Simulation summary

[optB88-vdW//r2SCAN+rVV10] amorphous SiO2 surface bearing 4.1 OH groups per nm², reaction Mo(cht)(CO)3 → Mo(cht)(CO)2* + CO (Mo(cht)(CO)3 = tricarbonyl(cycloheptatriene)molybdenum) at a full inhibitor layer of trimethoxy(propyl)silane (bound by Si(nPr)(OMe)3 + H* → SiC5H13O2* + CH4O; 2.8 per nm²), less one molecule per cell,, 1.45 nm² cell (remark: not checked against measurements; from a constrained structure, not a true saddle; one patch of a glass that a learned potential made; the slab has a lower form): saddle-point energy relative to the isolated reactants = 0.27 eV, energy barrier with respect to the adsorbed state = 1.50 eV, increase in TS energy caused by the inhibitor, relative to the uninhibited surface, each at its best site = -0.15 eV
[HSE06] wurtzite GaN (P63mc), vacancy of Ga next to interstitial H, charge +1, spin 3/2, about Cs symmetry, nucleus: N with 4 Ga at 1.94 to 1.96 Å, 2.99 Å from the atom with the most spin, mean of 4 alike (remark: a state with opposed spins is lower; the ground state is unsure): local p-channel spin population (PAW-sphere projection) = 0.032 electrons
[RPBE-D3//r2SCAN+rVV10] ReO3Me adsorbed on hydroxylated α-Al2O3(0001), with 15.3 bridging OH per nm², coverage 0.73 per nm², intact (remark: not checked against measurements): adsorption energy (negative if bound) = -0.93 eV
[RPBE ΔSCF on r2SCAN+rVV10 geometries] bare TiN(100), N atom (bonded to N and 2 Ti of the surface) of reacted NF3 (split into N (on N and Ti) and 3 × F (on Ti)), coverage 0.86 per nm² (remark: not checked against measurements; other products may be lower): XPS chemical shift of N 1s vs. N bonded to 3 F in NF3(g) (adsorbate-free surface work function added) = -14.24 eV
[r2SCAN] step-free, uncovered NiSi(010) surface (MnP prototype), primitive surface cell (remark: not checked against measurements): proportion of electrons scattered into another band on reflection = 0.19
[transition-state theory on optB88-vdW//r2SCAN+rVV10] clean W(110), (diisopropylamino)silane adsorbed on a full inhibitor layer of (dimethylamino)trimethylsilane (bound by SiMe3(NMe2) → SiC5H14N* + ½ H2; 2.0 per nm²), less one molecule per cell,, 1.48 nm² cell, gas at 10 Pa (remark: not checked against measurements; with estimated vibrations): log10(θ) at adsorption-desorption equilibrium for the intact molecule, 250 °C, reactions ignored = 0.0
[HSE06 on r2SCAN geometries] amorphous InGaZnO4 of low density (4.75 g/cm³), Ga atom (with a share of the trapped electrons; neighbours O at 1.83, 1.88 and 1.93 Å; nearest metal Ga at 2.42 Å; 2.96 Å from the defect) at interstitial H (charge -1; as a hydroxyl; nearest metals Ga at 2.4 Å, Zn at 2.6 Å, In at 2.6 Å, Ga at 3.0 Å and Ga at 3.1 Å) (remark: such values missed their lab check; a learned potential made the glass; metals trap two of the electrons, and in HSE06 such forms are almost never as stable as charge +1; includes a lasting rearrangement of the glass): ⁷¹Ga NMR quadrupolar coupling parameter C_Q = 25.0 MHz, asymmetry ηQ of the quadrupole coupling tensor = 0.82
[PBEsol ΔSCF on r2SCAN geometries] amorphous SiO2 between TiN(001) electrodes with 1.7 more O per nm², O atom (bonded to 2 Si at 1.60 to 1.63 Å with an angle of 135°; 3.6 Å into the amorphous SiO2 from the electrode's outer plane) in a stack (remark: atoms' shifts narrowly missed their lab check; one small model of the interface; the oxide's binding energies are probably too high): O 1s BE (vs. EF, calibrated to one measured line) = 532.86 eV